Calculated properties

DFT (r2SCAN) run on LiCdPS4 (I-4) finished: theoretical band gap Eg = 3.25 eV
G0W0+BSE run on bismuth trifluoride (Cmcm) finished: median optical transition energy E_med = 7.858 eV